First-principles data

- La2Cu (R-3m): PET-OMat-S (machine-learned potential) (remark: doubtful: the cell is unstable against strain in DFT) C11 29.12 GPa, C12 29.30 GPa, C13 23.09 GPa, C33 28.76 GPa, C44 13.58 GPa
- ZrCu2Ga intermetallic (Fm-3m): SevenNet-0 (machine-learned potential) C11 118.8 GPa, C12 135.5 GPa, C44 0.46 GPa
- PtRh4Ti5 intermetallic (P4/mmm): HSE (remark: doubtful: the cell is unstable against strain in DFT) C11 220.4 GPa, C12 255.2 GPa, C13 151.1 GPa, C33 338.6 GPa, C44 62.14 GPa
- LiZn2GaMg intermetallic (I-4m2): GGA-PBEsol (remark: doubtful: the cell is unstable against strain in DFT) C11 5.56 GPa, C12 71.71 GPa, C13 44.02 GPa, C33 79.55 GPa, C44 6.84 GPa
- BePbZn2S4 (beryllium lead zinc sulfide) (I-42m): PET-OMat-S (machine-learned potential) C11 95.46 GPa, C12 55.16 GPa, C13 51.53 GPa, C33 50.26 GPa, C44 14.66 GPa
- Ba3NP (P63/mmc): GGA-PBEsol (remark: doubtful: the cell is unstable against strain in DFT) C11 76.91 GPa, C12 18.82 GPa, C13 11.57 GPa, C33 83.11 GPa, C44 -19.49 GPa
- CsAuC2 (P42/mmc): PET-MAD-S 1.6 (machine-learned potential) C11 180.3 GPa, C12 0.87 GPa, C13 8.07 GPa, C33 16.98 GPa, C44 -0.38 GPa
- AgAuSn2 intermetallic (P4/mmm): PET-OMat-S (machine-learned potential) C11 55.07 GPa, C12 55.29 GPa, C13 54.85 GPa, C33 79.80 GPa, C44 2.95 GPa
- PdAu2InSb (palladium gold indium antimonide) (P3m1): HSE (remark: doubtful: the cell is unstable against strain in DFT) C11 113.3 GPa, C12 115.8 GPa, C13 87.68 GPa, C33 90.96 GPa, C44 18.34 GPa
- Zn2Pb3S3Se2 (R-3m): PET-MAD-S 1.6 (machine-learned potential) C11 73.81 GPa, C12 66.15 GPa, C13 47.66 GPa, C33 108.1 GPa, C44 24.05 GPa
- Ag2Ga5Al (I4/mmm): MACE-MPA-0 (machine-learned potential) C11 45.46 GPa, C12 55.85 GPa, C13 46.04 GPa, C33 55.91 GPa, C44 -5.48 GPa
- Ba2Pt2Zn intermetallic (R-3m): SevenNet-0 (machine-learned potential) C11 71.52 GPa, C12 35.00 GPa, C13 0.01 GPa, C33 0.02 GPa, C44 0.00 GPa